Simulation summary

Formula, Symmetry, Case, Theory, "Lowest vibrational frequency of a small supercell strained 10% in tension (rigid translations removed, imaginary shown as negative) [THz]", "Lowest vibrational frequency of a small supercell strained 12.5% in tension (rigid translations removed, imaginary shown as negative) [THz]"
TaAl3, I4/mmm, "tI8 D0₂₂, stretched along [100] under uniaxial stress", r²SCAN, 2.00, 1.33